First-principles data

Formula; Space group; System; Functional; Remark; Result
bare Cu(110) surface; -; ordered monolayer of the carboxylic acid C13H26O2 (R-COOH → RCOO* + ½ H2, R = dodecyl), 4.46 molecules/nm², 2 per cell; rev-vdW-DF2; not checked against measurements; surface work function prior to functionalisation 4.73 eV
reaction Co(tmeda)Cl2* → CoCl2* + tmeda* on Co/Si-terminated CoSi(100) precovered with 6.4 Cl per nm²; -; 1.56 nm² cell, tmeda: tetramethylethylenediamine; r2SCAN+rVV10//rev-vdW-DF2; "the same calculation in rev-vdW-DF2 missed its lab check on clean surfaces' barriers; the energy of spin polarization is rev-vdW-DF2's; the barrier may be far too high, as the path may not begin at the reactant's lowest pose; only an estimate, as no saddle converged; the slab's lower magnetic state isn't used; may be off by tenths of an eV, from the treatment of spin"; activation energy from the adsorbed reactant 0.97 eV
alpha-Al2O3; R-3c; interstitial Ag, charge +2, spin 1/2, about Ci symmetry, nucleus: Al with 6 O at 1.80 to 2.10 Å, 2.87 Å from the atom with the most spin, mean of 2 alike; DD-PBE0 on HSE06 geometries; -; "²⁷Al CQ -2.64 MHz; Voronoi spin population of the atom -0.003 electrons"
NiAl; Pm3̄m; Sn diffusion via vacancies, from substitutional Sn on the Ni sublattice plus an Ni vacancy, the most stable pair having Sn on an Al site; r2SCAN; "this method missed its lab check; an upper bound"; diffusion activation energy at constant vacancy concentration 1.96 eV
amorphous In-Ga-Zn oxide (In:Ga:Zn = 10:1:1); -; "In atom (with a share of the trapped electrons; neighbours O at 2.15, 2.16 and 2.24 Å; nearest metal In at 2.85 Å; 2.09 Å from the defect) at an O vacancy holding one H (charge -1; as H on metal; the missing O was bonded to 3 In and 1 Zn; nearest metals In at 2.1 Å, In at 2.1 Å, Zn at 2.2 Å, In at 2.6 Å and Zn at 3.7 Å)"; HSE06 ΔSCF on r2SCAN geometries; "not checked against measurements; a learned potential made the glass; it may ionize in a larger cell; metals trap two of the electrons, and in HSE06 such forms are almost never as stable as charge +1; without the cell's charged background, about 0.2 eV higher per unit of positive charge"; In 3d core-level binding energy shift relative to the In average in the defect-free film -0.14 eV
HfZrO4; Pc; La on Zr's site next to Ta on Hf's site, polar orthorhombic phase, Hf and Zr in alternate (001) planes, charge -1, spin 1/2, about C1 symmetry, nucleus: Zr with 7 O at 2.04 to 2.26 Å, 3.45 Å from the atom with the most spin; PBEsol on HSE06 geometries; -; Voronoi spin population of the atom 0.026 electrons
vacant O site near the interface of the HfO₂/SiO₂ stack on the (001) face of Si; -; 0.1 Å into a-SiO₂ from interface 3, where SiO₂ meets HfO₂ (second interface), site with 3 bonds to Hf; HISS; "one site in one model; the same calculation in HSE06 missed its lab check"; ε(+1/0) − E_VBM, Si 0.54 eV
ligand exchange Co(acac)2 + SiCl₄ → Co(acac)Cl + SiCl₃OC(CH₃)(CHC(CH₃)(O)) in the gas phase; -; acac: acetylacetonate; ωB97X-D3(BJ); -; "length of the newly formed Co–Cl bond in the first product 2.14 Å; MBO(Co–Cl) for the new bond in the first product 1.01; Hirshfeld atomic charge of cobalt in product 1 0.42 e; length of the newly formed Si–O bond in the second product 1.72 Å; Si-O Mayer BO (bond formed, product 2) 1.65; q_Hirshfeld(Si) in product 2 0.38 e"